First-principles data

PBEsol against the same mixture relaxed again predicts that SrZn12 (Fm-3c, cubic) (compare: mixture) has an E(compound) − E(competing-phase mixture) in PBEsol of 5 meV atom⁻¹.
PBEsol against the same mixture relaxed again gives Zr2TiVN4 (R-3m) (compare: mixture) an E(compound) − E(competing-phase mixture) in PBEsol of 116 meV atom⁻¹.
PBEsol against the same mixture relaxed again gives CaTaN2 (Fd-3m, cubic) (compare: mixture) an E(compound) − E(competing-phase mixture) in PBEsol of -28 meV atom⁻¹.
PBEsol against the same mixture relaxed again predicts that Sc18Hf4Zn41 (P3, trigonal) (compare: mixture) has an E(compound) − E(competing-phase mixture) in PBEsol of 24 meV atom⁻¹.